Computed values

* a-SiO<sub>2</sub> with 4.1 OH/nm², reaction O-H* + SiMe3(OMe) → O-SiMe2(OMe)* + CH4 (first ligand exchange), 1.45 nm² cell: r2SCAN+rVV10 (remark: one patch of a glass that a learned potential made; the reference surface relaxed to a lower form) transition-state interatomic distance of the H–C bond made in the reaction 1.22 Å, transition-state interatomic distance of the Si–O bond made in the reaction 2.95 Å, d(O–H) at the TS (bond cleaved) 1.55 Å, d(Si–C) at the TS (bond cleaved) 2.09 Å, lower-bound estimate of the transition structure's imaginary frequency 282 cm⁻¹